{"compound": "Li2PdSb", "space_group": "F-43m", "system": "neutral Pd-on-Li antisite (next to 4 Li and 4 Pd), 32-atom cell, from the pure elements", "method": "r2SCAN+SOC", "formation energy [eV]": 0.97}
{"compound": "triclinic PbCdS2", "space_group": "#1", "system": "neutral vacant S site (VS) (site 6 of 6), 24-atom supercell, elemental reference states", "method": "r2SCAN+rVV10", "formation energy [eV]": 2.82}
{"compound": "rhombohedral ordered InP0.375Sb0.625", "space_group": "#160", "system": "neutral vacant P site (VP) (site 3 of 3), 48-atom supercell, elemental reference states", "method": "r²SCAN", "remark": "doubtful", "formation energy [eV]": 2.61}
{"compound": "hexagonal Hf4CuGaC2", "space_group": "#187", "system": "neutral vacant Hf site (VHf) (site 1 of 2), 32-atom supercell, elemental reference states", "method": "HSE", "remark": "doubtful: it includes the strain energy of another functional's geometry", "formation energy [eV]": 5.64}
{"compound": "Li3HTeO4", "space_group": "P21/m", "system": "neutral Te vacancy, 36-atom cell, from the pure elements", "method": "rVV10", "formation energy [eV]": 7.57}
{"compound": "Cs2NiCl5", "space_group": "I4mm", "system": "neutral Cs vacancy, 32-atom cell, from the pure elements", "method": "r²SCAN", "formation energy [eV]": 5.68}
{"compound": "Al7P3As4", "space_group": "R3m", "system": "neutral As-on-Al antisite (site 1 of 7), 42-atom cell, from the pure elements", "method": "rev-vdW-DF2", "remark": "doubtful: it includes the strain energy of another functional's geometry", "formation energy [eV]": 2.58}
{"compound": "MgCdIn4O8", "space_group": "C2/m", "system": "neutral In vacancy (4-fold site), 28-atom cell, from the pure elements", "method": "GGA-PBEsol", "formation energy [eV]": 7.87}